DFT results

| Compound | Case | Method | Remark | Frozen-atom removal energy (to take neutral MoH far away with every atom frozen) [eV] |
|---|---|---|---|---|
| initially clean Mo(110) surface with H at a coverage of 14.3 × 10¹⁴ cm⁻² | recoil ejection of MoH from the surface, whole MoH group kicked away from the surface along its normal, ligands shared with neighbours included, 10 Mo-Mo, 2 Mo-H and 2 H-Mo surface bonds, Mo 1.08 Å below the topmost atom, 0.84 nm² slab cell at 0 K | RPBE on r2SCAN geometries | the same calculation in r2SCAN missed its lab check on differences between elements' cohesive energies | 7.85 |